DFT results

Calculations on the reaction O-H* + MoCl5 → O-MoCl4* + HCl at a full inhibitor layer of 2,2,6,6-tetramethyl-3,5-heptanedione (enol) (bound by Hthd + OH* → C11H19O2* + H2O; 1.4 per nm²), less one molecule per cell, on a-SiO2 with an OH site density of 4.1 sites/nm² (cell footprint 1.45 nm², gas pressure set to 10 Pa) with transition-state theory on optB88-vdW//r2SCAN+rVV10 (remark: not checked against measurements; from a constrained structure, not a true saddle; one patch of a glass that a learned potential made; the products lie above the transition state; the slab has a lower form; with estimated vibrations) yield a Arrhenius activation energy of the reaction from the adsorbed state (400 °C) of 0.47 eV, a log10 of the rate constant of the reaction from the adsorbed state in s⁻¹ (400 °C) of 9.7 and a log10 of the reaction probability per collision (400 °C) of 0.0.